Computed values

Compound  Case  Theory  Remark  Result
amorphous ternary oxide containing indium and gallium in a mole ratio of 2 to 1  In atom (bonded to 5 O; to 6 O without the defect; 2.31 Å from the defect) at an O vacancy (charge +2; the missing O was bonded to 2 In and 1 Ga; nearest metals Ga at 2.0 Å, In at 2.3 Å, In at 2.5 Å, Ga at 2.7 Å and In at 3.0 Å)  r²SCAN  not checked against measurements; a learned potential made the glass; without the cell's charged background, about 0.2 eV higher per unit of positive charge; with the core hole its sign may differ  initial-state In 1s core-level shift (CLS) from the mean In binding energy in the defect-free film -0.06 eV; defect-induced initial-state shift in the In 1s binding energy of the same atom 0.10 eV
low-density non-crystalline InGaZnO4 (mass density 5.53 g/cm³)  Ga atom (bonded to 4 O; 3.88 Å from the defect) at an O vacancy holding two H (charge 0; as two H on metals; the missing O was bonded to 3 In and 1 Ga; nearest metals Ga at 1.9 Å, In at 2.3 Å, In at 2.4 Å, In at 2.8 Å and Zn at 3.3 Å)  r²SCAN  not checked against measurements; a learned potential made the glass; includes a lasting rearrangement of the glass; with the core hole its sign may differ  initial-state Ga 1s core-level shift (CLS) from the mean Ga binding energy in the defect-free film 0.16 eV; defect-induced initial-state shift in the Ga 1s binding energy of the same atom -0.14 eV
gas-phase reaction SiF3CH3 + HF → SiF4 + CH4  -  ωB97M-V//ωB97X-D3(BJ)  -  ΔH_rxn at 298 K -125.2 kJ mol⁻¹; reaction Gibbs free energy (T = 100 °C, p = 1 bar) -118.3 kJ mol⁻¹; reaction Gibbs free energy (T = 200 °C, p = 1 bar) -116.2 kJ mol⁻¹; reaction Gibbs free energy (T = 300 °C, p = 1 bar) -113.8 kJ mol⁻¹; reaction Gibbs free energy (T = 400 °C, p = 1 bar) -111.3 kJ mol⁻¹
amorphous Ga-Zn oxide (Ga:Zn = 1:2)  Zn atom (neighbours O at 1.98, 2.09 and 2.10 Å; H at 1.75 Å; nearest metal Ga at 2.74 Å; 1.68 Å from the defect) at an O vacancy holding one H (charge 0; as H on metal; the missing O was bonded to 2 Ga and 1 Zn; nearest metals Zn at 1.7 Å, Ga at 2.1 Å, Ga at 2.1 Å, Ga at 3.4 Å and Zn at 3.4 Å)  r²SCAN  not checked against measurements; a learned potential made the glass; it may ionize in a larger cell; the isotropic part lacks core polarization; this form is never the stable one in HSE06  isotropic HFCC of ⁶⁷Zn 39.7 MHz; smallest-magnitude principal component of the zinc-67 hyperfine interaction 34.5 MHz; intermediate-magnitude principal component of the zinc-67 hyperfine interaction 36.9 MHz; principal ⁶⁷Zn hyperfine coupling constant of largest magnitude 47.7 MHz